Simulation summary

With r2SCAN ΔSCF on r2SCAN+rVV10 geometries, we obtain for an O atom (in CHO2; bonded to C, and to Zn of the surface) of reacted HCOOH (split into CHO2 (on In and Zn) and H (on O)) on bare a-InGaZnO4 surface (adsorbed at a surface density of 0.86 × 10¹⁴ per cm²) (remark: not checked against measurements; one small patch, and a learned potential made the glass; other products may be lower) an O 1s core-level shift (CLS) from the line of O bound to C in gas-phase HCOOH of -0.61 eV, an initial-state contribution to the O 1s core-level shift relative to O bonded to C in gas-phase HCOOH of 1.42 eV and an O 1s core-level shift minus its initial-state part, relative to O bonded to C in gas-phase HCOOH of -2.03 eV.
With HSE06-D3//r2SCAN+rVV10, we obtain for atomic O adsorbed on α-cristobalite SiO2(101) with 4.9 Cl per nm² (adsorbate surface density 0.61 × 10¹⁸ m⁻²) (remark: not checked against measurements; at best metastable, as a reacted form is lower in r2SCAN+rVV10; a bond of the surface opens) a ΔE_ads (negative means binding) of -0.66 eV and an Ead referenced to 0.5 O2 of 2.05 eV.
With PBE0-D3(BJ) on r2SCAN+rVV10 geometries, we obtain for one H2O molecule in amorphous silicon oxycarbide with 9% C and no H (modelled as Si42C10O64) (at one cell's lowest site, centred 2.67 Å from the nearest atom of the undisturbed glass, closest contact H to O 1.94 Å) (remark: not checked against measurements; the glass is a bond-switching model; for the intact gas, which may also react with the glass) a ΔE_sol (free gas → dissolved state, negative if exothermic) of -0.57 eV.
Calculations on P at the Rh/TaN coincidence phase boundary, (111) plane of Rh against the N-terminated (0001) plane of WC-type TaN (interfacial solute density of one atom per 1.00 nm², 16:13 surface cells in coincidence at 13.9°, TaN side strained by 1.5% and 1.5%) with GGA-PBEsol (remark: the same calculation in r2SCAN missed its lab check; an idealized interface, with no sites tried inside the TaN; the fracture surfaces are metastable) yield a Δ(2γ_int) per solute atom in the Rice-Wang model, solute on the TaN fracture surface (negative = embrittling) of -0.27 eV.
With r2SCAN+rVV10, we obtain for the band of the antisymmetric deformation of CH3 bonded to C (mixed with the scissor of CH2 bonded to C and N; 7 modes per cell) at the reacting site after the step Si-H* + Hf(NEtMe)4 → Si-Hf(NEtMe)3* + HNEtMe on Si(111) slab with a single H atom adsorbed on every top-layer atom (1.2 nm² per periodic cell) (remark: the product may have lower forms) a minimum harmonic wavenumber among the band's modes of 1466 cm-1 and a harmonic wave number of the uppermost mode in the band of 1490 cm-1.
Calculations on the reaction MoH2(EtCp)2(g) + 4 chd(g) → Mo(s) + 4 C6H6(g) + 7 C2H4(g) (chd: 1,3-cyclohexadiene) with RPBE//rev-vdW-DF2 (remark: this method missed its lab check, putting depositions too far uphill) yield an electronic contribution to the reaction energy of -0.21 eV, a Gibbs free energy of reaction at 200 °C and 1 bar partial pressure of each gas of -5.11 eV, a Gibbs free energy of reaction at 300 °C and 1 bar partial pressure of each gas of -6.06 eV and a Gibbs free energy of reaction at 400 °C and 1 bar partial pressure of each gas of -7.00 eV.
Calculations on RuO4 adsorbed on the Ru (0001) facet with r2SCAN+rVV10//rev-vdW-DF2 (remark: the same calculation in rev-vdW-DF2 missed its lab check; some starts fell apart, so it may be short-lived) yield a binding energy to the surface (negative if bound) of -5.44 eV and a reaction energy of formation from solid ruthenium, gaseous H2O and gaseous H2 of 1.75 eV.
With HSE06 (partly with r2SCAN force constants) + T-matrix and Boltzmann transport, we obtain for an Y-for-Al substitution in corundum (aluminum(III) oxide) (charge state 0, 1×10²⁰ defects per cm³) (remark: the same calculation in r2SCAN missed its lab check) a mode-averaged phonon scattering rate at 2 THz due solely to defect-induced mass disorder of 0.48 ns⁻¹, a mode-averaged phonon scattering rate at 3 THz due solely to defect-induced mass disorder of 3.5 ns⁻¹, a mode-averaged phonon scattering rate at 4 THz due solely to defect-induced mass disorder of 22 ns⁻¹, a mode-averaged phonon scattering rate at 6 THz due solely to defect-induced mass disorder of 200 ns⁻¹, a mode-averaged phonon scattering rate at 8 THz due solely to defect-induced mass disorder of 82 ns⁻¹ and a mode-averaged phonon scattering rate at 12 THz due solely to defect-induced mass disorder of 40 ns⁻¹.